DFT results

formula & system & theory & remark & thermodynamically stable charge state for all Fermi levels in the gap of amorphous InGaZnO₄ [e] \\
\hline
Ga-site Si near the a-SiO₂/a-InGaZnO₄ interface & 3.7 Å from interface 2 in a-InGaZnO₄, coordinated by 5 O & HISS & one site in one model; shallow levels aren't counted & 1 \\